Calculated properties

## Sr2Fe2OSe2F2 (space group I4/mmm, tetragonal)
MACE-MPA-0 (machine-learned potential) results
remark: without LO-TO splitting
ω_max(Γ): 403 cm^-1

## SnGeSi4 (space group P3m1, trigonal)
PBE0 results
calculated E_g: 1.40 eV

## SrCo2Pb2 (space group I4/mmm, tetragonal)
r²SCAN results
average volume per atom: 22.4 Å³ per atom

## Ti2ZnGe (space group P4/mmm)
r²SCAN results
average volume per atom: 15.2 Å³ per atom

## LuScN2 (space group P3m1, trigonal)
TM results
electronic density of states near the Fermi level (within about 0.4 eV): 0.044 states/eV per atom

## CdMg3Te4 (space group R3m, rhombohedral)
GGA-PBEsol results
average volume per atom: 33.6 Å³ per atom

## HgPtCl6 (space group C2/m, monoclinic), -3% uniaxial strain along [001]
rVV10 results
strain energy E_s: 1.956 meV atom⁻¹
uniaxial stress (+ tensile, − compressive): -0.848 GPa

## SrAl2GaSi (space group I4mm, tetragonal)
GGA-PBEsol results
remark: without LO-TO splitting
ω_max(Γ): 326 cm^-1